We ran r2SCAN+rVV10 on monoclinic (P21/c) HfO2 with Sc on 6.25% of the cation sites, compensating vacancies on 1.56% of the O sites and uncompensated vacancies on 3.12% of the O sites (stress-free, one quasi-random Hf30Sc2O61 cell) and found that its mean BEC of Sc is 4.02 e, its mean BEC of Hf is 5.01 e and its mean BEC of O is -2.60 e.

We ran r2SCAN+rVV10 on polar o-HfO2 with 6.25% of the cations replaced by Sc and 1.56% of the O sites left vacant as compensation ((111) film at -1% biaxial strain, one quasi-random Hf30Sc2O63 cell) and found that its mean BEC of Sc is 3.90 e, its mean BEC of Hf is 5.18 e and its mean BEC of O is -2.59 e.

We ran r2SCAN+rVV10 on tetragonal Hf0.5Zr0.5O2:Sc,Nb (P42/nmc, 12.5% Sc and 12.5% Nb relative to all cations) (stress-free, one quasi-random Hf12Zr12Sc4Nb4O64 cell) and found that its mean BEC of Sc is 4.07 e, its mean BEC of Hf is 5.35 e, its mean BEC of Zr is 5.44 e, its mean BEC of Nb is 6.10 e and its mean BEC of O is -2.66 e.

When tetragonal (P42/nmc) Hf0.5Zr0.5O2 with Sc on 6.25% of the cation sites and compensating vacancies on 1.56% of the O sites (clamped to the polar phase's (111) plane at -3% biaxial strain, in its own lowest orientation, one quasi-random Hf15Zr15Sc2O63 cell) is calculated with r2SCAN+rVV10 (remark: the tetragonal cell is distorted, and is tetragonal only on average), the mean BEC of Sc is 3.94 e, the mean BEC of Hf is 5.07 e, the mean BEC of Zr is 5.19 e and the mean BEC of O is -2.57 e.